DFT results

hexagonal RuIr intermetallic (P-6m2, No. 187), Ir-site Ni (next to 12 Ir), 25% Ni; SCAN (remark: doubtful: the average over energy may be far from the value at the Fermi level itself, and can even change the other way); electronic DOS in a window of about ±0.4 eV centered on the Fermi energy 0.851 states/eV per atom
Cu2HfAs2 (P-3m1), neutral Cu-on-Hf antisite, 30-atom cell, from the pure elements; r²SCAN; E_form 3.50 eV
triclinic Mg₂CuTeO₆ (P1, No. 1), neutral vacant Mg site (5-fold site), 30-atom cell, from the pure elements; r²SCAN (remark: doubtful); E_form 8.51 eV
(010) monoclinic In₄PAs₃ surface (Cm, No. 8), 8.5 Å film; HSE; calculated band-gap energy 1.59 eV
Ca2IrZn6 (P-3m1), (0001) surface, 17.9 Å film; vdW-DF-C09; WF 3.54 eV
(100) orthorhombic vanadium molybdenum boride V₂MoB₄ surface (Immm, No. 71), 4.5 Å film; r²SCAN; avg. NN distance r_NN 1.957 Å; film thickness (nucleus to nucleus) 3.046 Å; shortest interatomic distance 1.729 Å
(100) tetragonal Y₄SiAs₂Se surface (I-4m2, No. 119), 11.5 Å film; GGA-PBEsol; electronic DOS in a window of about ±0.2 eV centered on the Fermi energy 0.196 states/eV per atom
hexagonal YZnSn intermetallic (P6₃/mmc, No. 194), Y-site Lu (next to 6 Zn), 1 in 12; GGA-PBEsol; electronic DOS in a window of about ±0.4 eV centered on the Fermi energy 0.204 states/eV per atom
monoclinic Al₃In₂GaN₂As₄ (Cm, No. 8); PET-OMAD-S (machine-learned potential); bulk modulus B_0 70 GPa
(001) monoclinic potassium vanadium bromide K₂VBr₆ surface (C2/m, No. 12), 11.8 Å film; PBEsol+DMFT; largest long-lived d-shell local moment in the paramagnetic state 1.129 μB; maximum instantaneous local moment of a d shell 1.747 μB
rhombohedral yttrium zirconium nitride Y₅Zr₃N₈ (R-3m, No. 166); v2-sregTM; electronic DOS in a window of about ±0.4 eV centered on the Fermi energy 0.212 states/eV per atom
monoclinic Ga₂AsSb (P2₁, No. 4), neutral vacant Ga site (next to 3 As, 2 Ga and 1 Sb), 32-atom cell, from the pure elements; GGA-PBEsol; E_form 0.57 eV
Pt5Au (P4/mmm), Ni substituting for Pt (site 3 of 3), 5% Ni; LDA; cell spin magnetic moment 0.005 μB; largest local magnetic moment (spin contribution) 0.003 μB
hexagonal BaPt₃Cu₂ intermetallic (P6/mmm, No. 191), neutral vacant Cu site, 36-atom cell; GGA-PBEsol; electronic DOS in a window of about ±0.4 eV centered on the Fermi energy 0.556 states/eV per atom
HfZr4C5 (C2/m), Ta substituting for Zr (site 1 of 2), 1 in 12; HSE; electronic DOS in a window of about ±0.4 eV centered on the Fermi energy 0.115 states/eV per atom
Co14Al23Ge (P1); HSE; electronic DOS in a window of about ±0.4 eV centered on the Fermi energy 0.232 states/eV per atom
(100) tetragonal gold tin phosphide AuSn₅P₄ surface (I4/mmm, No. 139), 5.9 Å film; HSEsol (remark: doubtful); electronic DOS in a window of about ±0.2 eV centered on the Fermi energy 0.316 states/eV per atom
Hf2Nb2WC5 (R3m), P substituting for C (next to 6 Hf), 1 in 20; r²SCAN; electronic DOS in a window of about ±0.4 eV centered on the Fermi energy 0.266 states/eV per atom
trigonal AlSiO₃ (P-31m, No. 162); HSE; calculated lowest direct bandgap 7.188 eV
tetragonal W₂Ru₅Ir intermetallic (I4/mmm, No. 139), neutral Ru-on-W antisite, 32-atom cell, from the pure elements; r2SCAN+SOC (remark: doubtful: it includes the strain energy of another functional's geometry); E_form 1.07 eV
Nb₃MoRu₂ intermetallic, thin film exposing the (010) face, about 13 Å thick ({110} on the underlying cubic axes); r²SCAN; WF 4.50 eV
(100) monoclinic Pd₂TeSe₂S surface (P2₁, No. 4), 6.1 Å film; GGA-PBEsol; calculated lowest direct bandgap 0.834 eV
monoclinic Ru₃Ni₂Al₅ intermetallic (P2/m, No. 10); SevenNet-l3i5 (machine-learned potential); G_Hill 57.47 GPa; VRH Young's modulus 158.3 GPa; Voigt-Reuss-Hill Poisson ratio ν_VRH 0.377
trigonal HfNb₅C₃N₃ (P3m1, No. 156), Hf-site Zr, 1 in 4; HSE; energy of substitution 0.07 eV
orthorhombic Co₅Pt₂Pd intermetallic (Pmm2, No. 25), Pt-site Au (next to 6 Co, 4 Pd and 2 Pt), 1 in 8; r²SCAN; electronic DOS in a window of about ±0.4 eV centered on the Fermi energy 0.818 states/eV per atom; degree of spin polarisation around E_F -64.31 %; cell spin magnetic moment 43.25 μB; largest local magnetic moment (spin contribution) 2.127 μB
cubic strontium titanium aluminum oxide Sr₂TiAlO₆ (Fm-3m, No. 225), neutral vacant Sr site, 40-atom cell, from the pure elements; HSE (remark: doubtful: it includes the strain energy of another functional's geometry); E_form 10.77 eV
cubic LaYRhCu intermetallic (F-43m, No. 216), (110) surface plane, 7.4 Å film; HSE (remark: doubtful: it includes the strain energy of another functional's geometry); surface energy γ 0.95 J/m²
(110) tetragonal yttrium tantalum nitride Y₄TaN₅ surface (I4, No. 79), 15.8 Å film; HSE; electronic DOS in a window of about ±0.2 eV centered on the Fermi energy 0.315 states/eV per atom
MgCdZnS3 (P63mc), (10-10) surface, 10.3 Å film; HSE03; calculated lowest direct bandgap 0.828 eV
(10-10) rhombohedral barium copper arsenide BaCu₄As₂ surface (R-3m, No. 166), 6.0 Å film; PET-OMAD-S (machine-learned potential); surface energy γ 0.85 J/m²
(111) cubic scandium aluminum oxide Sc₆Al₂O surface (Fm-3m, No. 225), 10.1 Å film; SevenNet-0 (machine-learned potential); surface energy γ 1.18 J/m²
ZrPd2Cu (I4/mmm), (100) surface, 3.9 Å film; r2SCAN+rVV10 (remark: doubtful); electronic DOS in a window of about ±0.2 eV centered on the Fermi energy 1.010 states/eV per atom